| Crystal | System | Method | Remark | Result |
|---|---|---|---|---|
| MnP-type NiSi(010) / CsCl-type RhAl(110) junction | sequence from the lowest layer up, 4:9 near-coincidence of surface cells, strains within 2.1%, 9° rotation between one crystal's close-packed rows and the next's | LAK + Landauer transport | the same calculation in r2SCAN missed its lab check on sharp joins of pure metals; an idealized interface | RA 2.64 fΩ m²; average electron backscattering probability at the interface for incidence from the lower NiSi 62.2 %; average reflection probability of electrons arriving from the overlying RhAl 46.5 %; G/A (Landauer) 0.2061 ×10¹⁵ S/m² |
| the Σ59 (7-13)[11-2] symmetric tilt grain boundary in fcc Al | - | LAK + Landauer transport | the same calculation in r2SCAN missed its lab check | RA 0.366 fΩ m²; average electron reflection coefficient 33.9 %; G/A (Landauer) 0.9241 ×10¹⁵ S/m² |
| asymmetric 33.6° grain boundary (-2 -13 5)/(-3 -3 2) (Σ33) in CsCl-type ScAl | - | PBEsol + Landauer transport | the same calculation in r2SCAN missed its lab check on pure metals' clean boundaries; a lower structure may exist; may depend on the cell's size; a form of nearly equal energy has another resistance | RA 4.19 fΩ m²; average electron reflection coefficient 61.3 %; G/A (Landauer) 0.1463 ×10¹⁵ S/m² |
| bcc Mo(110)/S (12.5 atoms/nm²)/bcc Mo(110) interface | sequence from the lowest layer up, close-packed atomic rows parallel to each other | LAK + Landauer transport | the same calculation in r2SCAN missed its lab check on sharp joins of pure metals; an idealized interface | RA 2.41 fΩ m²; average electron reflection coefficient 72.9 %; G/A (Landauer) 0.3027 ×10¹⁵ S/m² |
| the Σ9 (221)[1-10] symmetric tilt grain boundary in fluorite NiSi2 | - | PBEsol + Landauer transport | the same calculation in r2SCAN missed its lab check on pure metals' clean boundaries | RA 2.34 fΩ m²; average electron reflection coefficient 58.5 %; G/A (Landauer) 0.2501 ×10¹⁵ S/m² |
| the Σ5 (310)[001] symmetric tilt grain boundary in fluorite CoSi2 | - | PBEsol + Landauer transport | the same calculation in r2SCAN missed its lab check on pure metals' clean boundaries; a lower structure may exist | RA 2.23 fΩ m²; average electron reflection coefficient 64.3 %; G/A (Landauer) 0.2884 ×10¹⁵ S/m² |
| the asymmetric 21.8° tilt grain boundary about [0001], (5 -8 3 0)/(1 -1 0 0) in hcp Ru | - | PBEsol + Landauer transport | the same calculation in r2SCAN missed its lab check | RA 0.721 fΩ m²; average probability that an electron coming from the (5 -8 3 0) grain is reflected 51.5 %; average probability that an electron coming from the (1 -1 0 0) grain is reflected 49.6 %; G/A (Landauer) 0.7010 ×10¹⁵ S/m² |
| a fault with a vector of about [0.58 -0.66 0.5], which began as the Rh-rich antiphase boundary on (2 1 0) with displacement vector 1/2[1 -1 1] in CsCl-type RhAl | - | r²SCAN + Landauer transport | this method missed its lab check on pure metals' clean boundaries; it slid to another displacement vector as it relaxed | RA 1.37 fΩ m²; average electron reflection coefficient 37.5 %; G/A (Landauer) 0.2733 ×10¹⁵ S/m² |
| Σ15 (5-12)[11-2] symmetric tilt grain boundary in fcc Au | - | r²SCAN + Landauer transport | this method missed its lab check | RA 0.215 fΩ m²; average electron reflection coefficient 16.0 %; G/A (Landauer) 0.7436 ×10¹⁵ S/m² |
| face-centred cubic Ir(111) / C / face-centred cubic Ir(111) stack with C at 6.9 × 10¹⁴ cm⁻² | bottom-to-top order, close-packed directions parallel, both leads aligned | PBEsol with spin–orbit coupling + Landauer transport | the same calculation in r2SCAN missed its lab check on sharp joins of pure metals; an idealized interface | RA 0.648 fΩ m²; average electron reflection coefficient 54.0 %; G/A (Landauer) 0.8332 ×10¹⁵ S/m² |
| Σ35 (513)[11-2] symmetric tilt grain boundary in rock-salt TiN | - | r²SCAN + Landauer transport | this method missed its lab check on pure metals' clean boundaries; may not be converged | RA 0.973 fΩ m²; average electron reflection coefficient 55.0 %; G/A (Landauer) 0.5649 ×10¹⁵ S/m² |
| asymmetric 27.8° grain boundary (2 -8 7)/(-10 4 1) (Σ13) in L12 Ni3Si | - | r²SCAN + Landauer transport | this method missed its lab check on pure metals' clean boundaries; may depend on the cell's size | RA 7.63 fΩ m²; average probability that an electron coming from the (2 -8 7) grain is reflected 71.0 %; average probability that an electron coming from the (-10 4 1) grain is reflected 69.8 %; G/A (Landauer) 0.09225 ×10¹⁵ S/m² |
| Σ11 (77-1)/(-5-57)[1-10] asymmetric tilt grain boundary in fcc Rh | - | LAK + Landauer transport | the same calculation in r2SCAN missed its lab check | RA 0.358 fΩ m²; average probability that an electron coming from the (77-1) grain is reflected 46.1 %; average probability that an electron coming from the (-5-57) grain is reflected 44.2 %; G/A (Landauer) 1.262 ×10¹⁵ S/m² |
| junction of two Cu3Au-type Al3Sc(111) electrodes separated by a layer of Cl with an areal density of 3.5 atoms nm⁻² | bottom-to-top order, close-packed directions parallel, both leads aligned | r²SCAN + Landauer transport | this method missed its lab check on sharp joins of pure metals; an idealized interface | RA 1.56 fΩ m²; average electron reflection coefficient 45.8 %; G/A (Landauer) 0.2927 ×10¹⁵ S/m² |
| fcc Ir(111) / D022 Al3Nb(112) junction | sequence from the lowest layer up, 13:3 near-coincidence of surface cells, strains within 2.2%, 21° rotation between one crystal's close-packed rows and the next's | LAK + Landauer transport | the same calculation in r2SCAN missed its lab check on sharp joins of pure metals; an idealized interface; sensitive to the cell, as the crystal has few channels | RA 9.17 fΩ m²; 1 − T̄ for electrons incident from the lower Ir (T̄ = mean transmission probability) 96.4 %; average reflection probability of electrons arriving from the overlying Al3Nb 25.6 %; G/A (Landauer) 0.06656 ×10¹⁵ S/m² |
| (10-13)[1-210] symmetric tilt grain boundary in AlB2-type TiB2 | - | r²SCAN + Landauer transport | this method missed its lab check on pure metals' clean boundaries | RA 4.20 fΩ m²; average electron reflection coefficient 56.3 %; G/A (Landauer) 0.1339 ×10¹⁵ S/m² |